First-principles data

rhombohedral SbSiTe3(0001) surface in R-3 was studied in r2SCAN+rVV10, where its surface energy equals 0.14 J/m².

Within r2SCAN, monoclinic Co5Fe2(201) surface in C2/m is found to have a surface energy of 2.74 J/m².